Simulation summary

At the PET-OMat-S+D3(BJ) (machine-learned potential) level, a nanosheet of In1 Se1 (bilayer, parallel stacking, Se above a hollow site) shows a binding energy of the two layers of 0.301 J/m².
At the PW91 level, Pd2GeSi [Pmn21] shows a density of states within about 0.4 eV of the Fermi level of 0.285 states/eV per atom.
At the PBEsol level, Cu1 Fe2 Ni1 [P4/mmm] shows a density of states within about 0.4 eV of the Fermi level of 0.835 states/eV per atom, a spin polarisation near the Fermi level of -50.98 % and a largest spin moment on one atom of 2.662 μB.
According to PBE+D3(BJ), a nanosheet of S1 Se1 Sn1 (double layer, interlayer rotation 180°, Se at the S top site) has a binding energy of the two layers of 0.192 J/m².
According to PBE+D3(BJ), a nanosheet of Bi1 Sb1 Te3 (bilayer, parallel stacking, Te over Te) has a binding energy of the two layers of 0.242 J/m².
According to r2SCAN, C1 Pb1 Si1 Sn1 [Pm] ((2+2) SL) has a density of 6.697 g/cm³, a mean distance to the nearest neighbour of 2.369 Å, a lattice constant a of 5.724 Å, a lattice constant b of 3.972 Å, a lattice constant c of 7.983 Å and a β of the conventional cell of 90.02 °.
According to r2SCAN, As1 Rh1 Y1 [I41md] has a formation energy of -1.2 eV/atom.
According to MACE-MPA-0 (machine-learned potential), Ge1 Hf1 O8 Si1 Sn1 [Cmmm] ((2+2) SL) has a shear modulus (Hill average) of 115.2 GPa, a Young's modulus (Hill average) of 292.1 GPa, a Poisson's ratio (Hill average) of 0.268, a longitudinal speed of sound in a polycrystal of 7.291 km/s, a transverse speed of sound in a polycrystal of 4.107 km/s and an elastic Debye temperature of 618.2 K.